First-principles data

* tetragonal Li$_{2}$SrGeO$_{4}$ (lithium strontium germanate) in I-42m: DFT (r2SCAN) magnetic moment per atom 0.00 μB/atom